Compound; Symmetry; Theory; Remark; Energy relative to the composition-weighted average of CaMgS2 and CaCoS2 in their Pmmn forms [meV per atom]
Ca4Mg3CoS8; Fmm2; r2SCAN; doubtful: the reference from which the result counts may be unsound; 6.073